Simulation summary

t-Hf0.5Zr0.5O2 (110) slab in vacuum (P42/nmc, 6 cation layers), hkl relative to a 3.6 Å × 3.6 Å × 5.2 Å cell, alternating Hf and Zr cation planes, each surface covered with 1 NH3 per 26 Å² cell | r²SCAN+rVV10 (remark: not checked against measurements; it may have no barrier to the lower form; only metastable) | surface stress along the cell's 5.06 Å edge (positive if tensile) -1.22 N/m | surface stress perpendicular to the cell's 5.06 Å edge (positive if tensile) 0.01 N/m | magnitude of the shear surface stress along the cell's 5.06 Å edge 0.00 N/m
HCOOH(ads) → HCOO(ads) + H(ads) on the Ir(211) surface | rev-vdW-DF2 (remark: this method missed its lab check) | activation barrier from the adsorbed reactant 0.24 eV | energy of the transition state relative to the gas-phase reactant -0.87 eV